Simulation summary

Formula & Space group & Case & Method & Result \\
\hline
hexagonal Ge1 Ni3 Si1 (11$\bar{2}$0) & #187 & 7.6 Å slab & HSE06 hybrid DFT & computed band gap 0.00 eV \\
orthorhombic Pd1 Ta3 (100) & #65 & 10.3 Å slab & r2SCAN+SOC & work function 4.02 eV \\
Ta$_3$AlC$_2$ MAX phase & - & molybdenum atom occupying a tantalum lattice site (3-fold site), 1 in every 24 substituted & r2SCAN meta-GGA & density of states within about 0.4 eV of the Fermi level 0.199 states/eV per atom \\
hexagonal C2 Mo3 N2 Ta1 & #187 & - & HSE06 hybrid DFT & density of states within about 0.4 eV of the Fermi level 0.189 states/eV per atom \\